Simulation summary

atomic F at the Si-terminated tetragonal MoSi₂(112) surface, F adlayer at 9.7 at./nm² (8 at./cell), energetically preferred site of the most weakly held atom, rest of the layer still on the surface
functional: rev-vdW-DF2
maximum host displacement Δr_max due to all F atoms in the cell: 1.05 Å
lattice distortion energy of the host per cell, induced by all F atoms together: 3.91 eV

W(100) with subsurface interstitial H, H in its lowest-energy position at depths up to 2.15 Å, 1.2 atoms nm⁻²
functional: rev-vdW-DF2
maximum relaxation distance of any host atom: 0.57 Å
deformation energy E_def of the host lattice: 0.29 eV

the transition state for diffusion of N into the Si/Ti-terminated Ti5Si3(0001) surface, the most weakly bound atom of an adsorbed layer of 10.4 N atoms/nm² (5 per cell), with the others left on the surface, between its most stable site up to 2.15 Å deep and that 2.15 to 4.3 Å deep
functional: rev-vdW-DF2
maximum host displacement Δr_max due to all N atoms in the cell: 1.00 Å
lattice distortion energy of the host per cell, induced by all N atoms together: 3.96 eV